First-principles data

r²SCAN+rVV10 predicts that P42/nmc tetragonal HfO₂, Gd on 6.25% of cation sites, compensating O vacancies on 1.56% of O sites (-1% biaxial strain relative to the polar phase's (001) plane, lowest-energy orientation for this phase, one Hf₃₀Gd₂O₆₃ SQS cell) (remark: the tetragonal cell is distorted, and is tetragonal only on average) has a volume per cation of 33.13 Å³.

r²SCAN+rVV10 predicts that zinc blende GaN co-doped with 25% Mg and 8.33% Mo on the cation sites (unstressed, disorder represented by a single Ga₃₂Mg₁₂Mo₄N₄₈ quasirandom cell) has a volume per cation of 23.77 Å³.

r²SCAN+rVV10 gives B-Gd co-doped wurtzite AlN with 8.33% B and 8.33% Gd on the cation sites (stress-free, one Al₄₀B₄Gd₄N₄₈ SQS, homogeneous ferroelectric reversal along the path through the layered-hexagonal nonpolar reference) (remark: 4f levels left out) a transition-state cell volume normalised by the number of cation sites of 20.40 Å³, an axial ratio c/a of the saddle-point configuration of 1.307 and a calculated E_gap (at the transition state) of 2.99 eV.

r²SCAN+rVV10 gives wurtzite ZnO with 8.33% Cd on the cation sublattice ((0001) thin film under -1% biaxial strain, one quasirandom Zn₄₄Cd₄O₄₈ supercell) a volume per cation of 23.81 Å³, a c/a of 1.641, an internal parameter u averaged over the cell of 0.3748 and an average in-plane stress (positive = tensile, negative = compressive) of -2.1 GPa.

r²SCAN+rVV10 gives antipolar orthorhombic Hf₀.₅Zr₀.₅O₂ (space group Pbca) in which lanthanum substitutes for 6.25% of the cations and chlorine for 3.12% of the anions (unstressed, disorder represented by a single Hf₁₅Zr₁₅La₂O₆₂Cl₂ quasirandom cell) a volume per cation of 34.57 Å³.

r²SCAN+rVV10 predicts that the tetragonal polymorph of HfO₂ (P42/nmc) with 6.25% of its cation sites taken by Si and 6.25% by Ti (unstressed, disorder represented by a single Hf₂₈Si₂Ti₂O₆₄ quasirandom cell) (remark: the tetragonal cell is distorted, and is tetragonal only on average) has a volume per cation of 32.79 Å³.

r²SCAN+rVV10 gives Ca-Nb co-doped wurtzite GaN with 8.33% Ca and 4.17% Nb on the cation sites (zero stress, one Ga₄₂Ca₄Nb₂N₄₈ SQS supercell, best unconstrained minimum-energy path found for switching 48 f.u.) a transition-state cell volume normalised by the number of cation sites of 24.24 Å³, an axial ratio c/a of the saddle-point configuration of 1.629 and a calculated E_gap (at the transition state) of 1.86 eV.

r²SCAN+rVV10 predicts that layered hexagonal (held flat) GaN with Cr on 16.7% of the cation sites (stress-free, one quasi-random Ga40Cr8N48 cell) has a volume per cation of 21.92 Å³, a c/a of 1.352 and a total magnetization of the cell, spin only, initialized ferromagnetically of 24 μ_B.